First-principles data

[r2SCAN ΔSCF on r2SCAN+rVV10 geometries] hydroxylated (0001) surface of wurtzite ZnO with 5.6 bridging OH groups per nm², surface Zn atom (bonded to 3 O, and to C of the adsorbate; 1.0 Å below the adsorbate-free surface's top heavy atom) beside reacted ZnEt2 (split into C2H5Zn (on O) and C2H5 (on Zn)), at a coverage of 0.92/nm² (remark: its lab check passed, but had no case like this; the slab has an unscreened polarization field; other products may be lower): final-state (screening) part of the Zn 2p3/2 shift (relative to the substrate's own line) = -0.26 eV